Simulation summary

ωB97X-D3(BJ) run on gas-phase formation of Sc(CH3)2Br and Al(CH3)2Br from Sc(CH3)Br2 and Al(CH3)3 via ligand exchange finished: new Sc–C bond length in the first product = 2.16 angstrom, Sc-C Mayer BO (bond formed, product 1) = 1.04, Hirshfeld atomic charge of scandium in product 1 = 0.74 e, distance between the newly bonded Al and Br atoms in the second product = 2.27 angstrom, Mayer bond order of the new Al-Br bond in the second product = 1.12, q(Al) (Hirshfeld, second product) = 0.55 e